Simulation summary

We ran PBEsol on Zr3Ag (space group Pm-3n) (on the lattice of Zr3Zn) and found that its computed band gap is 0.00 eV.
When Pb7Ge9 (space group P3m1) (constrained to the Sn7Ge9 lattice) is calculated with PBEsol, the computed band gap is 0.00 eV.
When AlN (P63mc) is measured, the band gap is 6.2 eV (wurtzite, 298 K). When wurtzite AlN (space group P6_3mc) is calculated with LAK, the computed band gap is 5.41 eV.
When Li5PS (space group P4/mmm) (ε_[001] = -0.8%, uniaxial) is calculated with rMGGAC (remark: doubtful: the run may have ended in a false, metastable or unconverged electronic or spin state), the computed band gap is 2.51 eV.
We ran PBEsol on Hg6Se2Te3S (space group C2) and found that its computed band gap is 0.00 eV.
Measurements on WO3 (P21/c) find a band gap of 2.7 eV (n-type). We ran LDA on monoclinic WO3 (space group P21/c) (-1% uniaxial strain along [100]) (remark: doubtful: the cells may differ in a second way, such as a distortion that only some of them made, so their differences needn't come from the stated change) and found that its computed band gap is 1.38 eV.
We ran optB88-vdW on ordered NaIn0.5Ga0.5H2 (space group Amm2) (ε_[001] = +2.4%, uniaxial) and found that its computed band gap is 0.76 eV.
When GaBP2 (space group P3m1) is calculated with M06-SX, the computed band gap is 1.08 eV.